First-principles data

HSE gives ZrH2Te (R3m) a theoretical smallest valence-to-conduction band separation at the same k-point of 1.13 eV, a theoretical fundamental gap including spin–orbit effects of 0.55 eV and a theoretical minimum direct band gap with spin-orbit coupling of 1.06 eV.
r²SCAN predicts that ZnPt2Zr2 (P4/mbm) has a CIELAB lightness L* of 77, an a* value of -3, a b* coordinate in CIELAB colour space of 3 and a C* of 4.
r2SCAN+rVV10 predicts that TiGeSe3 (Pnma) has an energy separation ΔE to the next valence band of 0.00 eV.
r2SCAN+rVV10 gives MnN2H4F2 (C2/m) an E(VB) − E(VB−1) in the spin channel of the valence-band maximum of 0.90 eV.
r²SCAN gives AlGaNi2Y2 (Pm) a first-neighbor distance r(Ni–Al) of 2.49 Å, a first-neighbor distance r(Ni–Ga) of 2.54 Å and a first-neighbor distance r(Y–Ni) of 2.82 Å.
r2SCAN+rVV10 shifted to the HSE06 gap predicts that C8H6O4S2W (P-1) has a long-wavelength index of refraction of 2.08, a high-frequency dielectric constant of 4.31, a 589 nm refractive index of 2.28, a static electronic birefringence of 0.220, a birefringence at a wavelength of 589 nm of 0.417 and an E_onset (direct absorption, α = 1/μm) of 2.53 eV.
r²SCAN gives Pt3B (Imm2) a density of states at the Fermi energy of 0.41 per eV per atom.
r²SCAN gives CaLaIr4Si4 (P4/mmm) an Im ε_inter at ħω = 3 eV of 11 and an Im ε_inter at ħω = 5 eV of 9.2.